Calculated properties

orthorhombic Lu1 O4 Ta1 (space group No. 63) was studied in r²SCAN+D3(BJ)-ATM, where its energy of formation equals -3.35 eV per atom.
orthorhombic Cd1 Mg6 O7 (space group No. 71) was studied in DFT (PBEsol), where its bulk modulus equals 157 GPa.
Within PBEsol+SOC, hexagonal Cl3 Pu1 (space group No. 176) is found to have a net moment of 1.17 μB per atom.
Within DSH, monoclinic ordered In0.25Al0.75P0.5Sb0.5 (space group No. 8) (applied [010]–[001] shear of +0.75%) is found to have a theoretical band gap of 1.38 eV.